Calculated properties

According to r2SCAN+rVV10, strontium tin selenide (SrSn$_{2}$Se$_{4}$) (Pnma) has an electron mass (along c) of 0.40 m_e, an electron mass (along b) of 0.72 m_e and an electron mass (along a) of 1.7 m_e.
According to r²SCAN, barium gallium tin silicide (Ba$_{3}$Ga$_{2}$SnSi) (Imm2) has a states at the Fermi level per eV per atom of its element (Ba 5d) of 0.46, a states at the Fermi level per eV per atom of its element (Ga 4s) of 0.034, a states at the Fermi level per eV per atom of its element (Ga 4p) of 0.21, a states at the Fermi level per eV per atom of its element (Sn 5s) of 0.005, a states at the Fermi level per eV per atom of its element (Sn 5p) of 0.14 and a states at the Fermi level per eV per atom of its element (Si 3p) of 0.15.
According to r2SCAN+rVV10, C15H13BrO3S (P21) has a quadrupole coupling size (Br) of 569 MHz and a highest NQR line (Br) of 286 MHz.
At the r²SCAN level, NbAuIn$_{2}$ intermetallic (P4/mmm) shows a states at the Fermi level of 0.25 per eV per atom.
According to r2SCAN+U, Cu3Ru4O12 (Im-3) has an electrons per atom (filled shells, Cu 3d) of 9.2, a band centre from the Fermi level (filled shells, Cu 3d) of -4.48 eV, an electrons per atom (filled shells, Ru 4d) of 5.8, a band centre from the Fermi level (filled shells, Ru 4d) of -4.20 eV, an electrons per atom (filled shells, O 2p) of 4.9 and a band centre from the Fermi level (filled shells, O 2p) of -4.65 eV.
At the r²SCAN level, rubidium silver technetium fluoride (RbAgTcF$_{6}$) (P$\bar{3}$1c) shows an electron effective mass of 15.00 electron masses.
According to r²SCAN, CaPd$_{4}$In$_{2}$Al intermetallic (R$\bar{3}$m) has a quadrupole coupling size (In) of 172 MHz, a highest NQR line (In) of 28.6 MHz, a field gradient Vzz (Al) of -1.79 ×10²¹ V/m², a field gradient's asymmetry (Al) of 0.00, a quadrupole coupling size (Al) of 6.33 MHz and a highest NQR line (Al) of 1.90 MHz.
According to r²SCAN, the 121Sb nuclear gamma resonance (NGR) spectrum of FeV$_{3}$Sb$_{2}$(PO$_{4}$)$_{6}$ (P1) has a mean isomer shift against InSb of -8.58 mm/s.
At the r²SCAN level, calcium magnesium nickel antimonide (Ca$_{2}$MgNi$_{4}$Sb$_{3}$) (P$\bar{4}$m2) shows a reflectance (450 nm) of 38 %, a reflectance (550 nm) of 44 %, a reflectance (633 nm) of 53 % and a reflectance (650 nm) of 55 %.
At the r2SCAN + spin-orbit coupling level, LiLa$_{2}$CuO$_{2}$Te$_{2}$ (P$\bar{4}$m2) shows a valence spin splitting of 0.00 meV and a conduction spin splitting of 61 meV.
According to r2SCAN+rVV10, C4H4O5N (P-1) has an elastic constant (C44) of 14.4 GPa, an elastic constant (C55) of 12.8 GPa, an elastic constant (C66) of 21.4 GPa, an elastic constant (C14) of -4.1 GPa, an elastic constant (C15) of 0.4 GPa and an elastic constant (C16) of -12.9 GPa.
At the r2SCAN+rVV10 level, Y$_{4}$AsPTe$_{2}$ (P2/m) shows an elastic constant (C11) of 140 GPa, an elastic constant (C12) of 37.3 GPa, an elastic constant (C13) of 52.2 GPa, an elastic constant (C22) of 141 GPa, an elastic constant (C23) of 52.8 GPa and an elastic constant (C33) of 124 GPa.
At the r²SCAN level, scandium magnesium titanium nitride (Sc$_{2}$MgTiN) (P4/mmm) shows an interband ε2 (3 eV) of 14 and an interband ε2 (5 eV) of 7.6.
According to r²SCAN, NbRhPd$_{2}$ intermetallic (I4/mmm) has a plasma frequency of 3.47 eV, a rms Fermi velocity of 4.08 ×10⁵ m/s, a resistivity times mean free path of 20.1 ×10⁻¹⁶ Ω m², a lowest plasma frequency of 3.39 eV, a highest plasma frequency of 3.61 eV and a resistivity times mean free path along best axis of 17.8 ×10⁻¹⁶ Ω m².
According to r²SCAN, cesium zinc actinium fluoride (CsZnAcF$_{6}$) (Imma) has a mean Bader charge (Cs) of 0.93 e, a mean Bader charge (Zn) of 1.51 e, a mean Bader charge (Ac) of 2.48 e and a mean Bader charge (F) of -0.82 e.
According to r²SCAN, Tb2Ru2O7 (Fd-3m) has an electron density of states mass of 1.2 m_e, an effective density of conduction states at 300 K of 3.3e+19 per cm³, a distance to the next conduction band of its spin of 0.25 eV, a hole mass of 2.1 m_e, a hole density of states mass of 2.0 m_e and an effective density of valence states at 300 K of 7e+19 per cm³.